{"compound": "RuTiTeO7", "space_group": "P2_1", "method": "r²SCAN+rVV10", "largest atomic magnetic moment [μ_B]": 0.92, "saturation magnetization [T]": 0.00}